{"compound": "Li2TiV2O6", "space_group": "P-1", "method": "hybrid DFT (HSE06)", "calculated smallest direct band-gap energy Eg,dir [eV]": 2.64}
{"compound": "CsK(SH)2", "space_group": "Pm", "method": "hybrid DFT (HSE06)", "calculated smallest direct band-gap energy Eg,dir [eV]": 4.20, "calculated Eg (with SOC) [eV]": 4.17}
{"compound": "InGaGeF6", "space_group": "#156", "method": "hybrid DFT (HSE06)", "calculated smallest direct band-gap energy Eg,dir [eV]": 4.31, "calculated Eg (with SOC) [eV]": 4.22}
{"compound": "sodium cerium neptunium chloride (Na2CeNpCl8)", "space_group": "#2", "method": "hybrid DFT (HSE06)", "calculated smallest direct band-gap energy Eg,dir [eV]": 3.47}